First-principles data

At the RPBE level, HfZr3N4 in P-3m1 (P-3m1 order with 25% unlike pairs) shows a volume per atom of 12 Å³/atom. At the PBE+U level, BiMnCrO6 in P42nm shows a volume per atom of 12 Å³/atom.